First-principles data

Na6ZnBr6Cl2 (Fm-3m, cubic); HSE; theoretical least direct gap: 4.75 eV; theoretical band gap with spin-orbit coupling: 4.69 eV
Er2B2O5Cl2 (Pbam, orthorhombic); HSE (remark: 4f levels left out); theoretical least direct gap: 6.62 eV
HfFeRuSn (F-43m, cubic); HSE; theoretical least direct gap: 0.54 eV
Ba2SnSbAs (P21/m, monoclinic); r²SCAN+rVV10; theoretical least direct gap: 0.57 eV; theoretical band gap with spin-orbit coupling: 0.07 eV
C7H15NaO7Te (P21, monoclinic); HSE; theoretical least direct gap: 4.77 eV; theoretical band gap with spin-orbit coupling: 4.42 eV; theoretical least direct gap with spin-orbit coupling: 4.77 eV
CeZnN2 (R-3m); HSE; theoretical least direct gap: 2.79 eV; theoretical band gap with spin-orbit coupling: 2.42 eV
PdAuF5 (C2/c, monoclinic); HSE; theoretical least direct gap: 1.72 eV
beta-tungsten hexachloride; HSE; theoretical least direct gap: 2.40 eV; theoretical band gap with spin-orbit coupling: 2.35 eV; theoretical least direct gap with spin-orbit coupling: 2.35 eV